Simulation summary

When the Ga0.125In0.875P/Ga0.875In0.125P heterojunction on GaAs(001) is calculated with HSE06 with spin–orbit coupling, the conduction band offset (second layer relative to the first layer) is 0.259 eV, the valence band offset (first layer relative to the second layer) is -0.00489 eV, the calculated band gap Eg of the first layer is 1.49 eV and the calculated band gap Eg of the second layer is 1.75 eV.
When the Ga0.875Al0.125As/Al0.625Ga0.375As0.1875P0.8125 heterojunction on GaAs(001) is calculated with HSE06 with spin–orbit coupling, the conduction band offset (second layer relative to the first layer) is -0.167 eV, the valence band offset (first layer relative to the second layer) is 0.548 eV, the calculated band gap Eg of the first layer is 1.44 eV and the calculated band gap Eg of the second layer is 1.82 eV.